Calculations on CoGa2Se3 (P21/m) with r2SCAN+rVV10 yield a cell volume per atom of 24.2 Å³/atom.

With r2SCAN+U, we obtain for GaAlVO4 (Imma) a formation energy of -2.60 eV/atom.

Calculations on the (101) surface of HgCdSi2P4 (I-4) with r2SCAN+rVV10 (remark: may be polar) yield an E_surf of 1.05 J/m².

With r²SCAN, we obtain for TaOsIr (I41/amd) a shear modulus of 157 GPa and a Young's modulus of 406 GPa.

With r²SCAN, we obtain for In5C3 (P21/c) a cell volume per atom of 20.7 Å³/atom.

With r2SCAN+rVV10, we obtain for Au2CdZn (Fm-3m) a total magnetic moment per atom of 0.00 Bohr magnetons per atom.

Calculations on Li9Ca2MgOF13 (I4/mmm) with HSE06 yield a calculated electronic band gap of 5.87 eV.

Calculations on Fe4GeO8 (P-6m2) with r2SCAN+U yield a largest atom-resolved magnetic moment of 3.67 μ_B, a volume magnetization μ0M of 0.00 T and a min(E_non-FM) − EFM of -226 meV per magnetic atom.

Calculations on the (112) surface of ZrNbFe2Ru2Sn2 (P-4m2) with r2SCAN+rVV10 yield an E_surf of 2.00 J/m².

Calculations on TiCrGe (P-62m) with PBEsol yield a bulk modulus of 167 GPa.

With r2SCAN+rVV10, we obtain for Ru2OBr2Cl4 (C2/m) a cell volume per atom of 22.1 Å³/atom.

With r²SCAN, we obtain for SrSc2SiO6 (Pnma) a theoretical density of 3.73 g cm⁻³ and a cohesive energy per atom of 6.64 eV/atom.

With r2SCAN+rVV10, we obtain for CuAg2P (I4/mmm) a formation energy of 0.30 eV/atom.

With r2SCAN+rVV10, we obtain for Pa2GeTe (R-3m) a total magnetic moment per atom of 0.00 Bohr magnetons per atom.

With r2SCAN+rVV10, we obtain for Mg2SnPBr3 (P-3m1) a cell volume per atom of 25.0 Å³/atom.

Calculations on Bi2ZrSnS6 (P21/m) (ISPIN = 1) with r2SCAN+rVV10 yield a formation energy of -0.84 eV/atom.